Computed values

| crystal | space group | case | functional | result |
|---|---|---|---|---|
| As-doped wurtzite Al0.67Sc0.33N (8.33% anion substitution) | - | stress-free, one quasi-random Al32Sc16N44As4 cell, uniform polarization reversal through the layered hexagonal structure | r2SCAN+rVV10 | mean anion–cation relative displacement 1.089 Å; mean effective charge of an anion over its switching displacement -2.97 e |
| cobalt disilicide (CoSi2) | Fm-3m | (111) cleavage through a layer of substitutional Fe on Co sites, fluorite-type structure, 2.05 Fe per nm² or 1 per 4 primitive cells of the plane, neutral cell, cut between atomic planes 1.53 Å apart, with Si outermost on both sides, with Fe in the crystal before cleaving | r2SCAN meta-GGA | net Bader charge of iron -0.99 e; shortest Fe-Si interatomic distance 2.3 Å; magnetic moment on the Fe atom 0.25 μ_B; expansion perpendicular to the sheet -0.02 Å |